Calculated properties

Compound; Space group; Theory; Remark; Mixing energy relative to Hf3ZrO and Ti3ZrO in the Pm-3m structure [meV per atom]
HfOTi2Zr; P4/mmm, no. 123; hybrid DFT (HSE06); doubtful: it includes the strain energy of another functional's geometry; 14.25